First-principles data

near-interface Ga dangling bond backed by three N, HfO$_2$ on GaN(0001), 0.7 Å deep in GaN, interface 1, Ga-face (0001) GaN/HfO$_2$; HSE (remark: one site in one model); total spin magnetization in charge state +1: 0.00 μB; nearest-neighbour distance of the Ga atom (Ga–N), q = +1: 1.873 Å; intrinsic atomic orbital (IAO) partial charge of Ga in charge state +1: 0.96 e